DFT results

* Sr2Mg5In3 in P-4m2, neutral In-on-Mg antisite (site 4 of 4), 30-atom cell, from the pure elements: DFT (r2SCAN) ΔE$_{f}$ -0.93 eV